First-principles data

C on O's site next to W on Hf's site in monoclinic HfO2 (P21/c) (charge -1, spin 1/2, on the O site with 4 Hf at a mean 2.20 Å, about C1 symmetry, nucleus: Hf with 7 O at 2.04 to 2.27 Å, 3.43 Å from the atom with the most spin) was studied in DD-PBE0 on HSE06 geometries (remark: hardly checked against measurements for such a metal; the isotropic part lacks core polarization), where its A_iso(¹⁷⁷Hf) equals 17.2 MHz and its dipolar ¹⁷⁷Hf hyperfine coupling constant T (A∥ = a_iso + 2T) equals -0.42 MHz.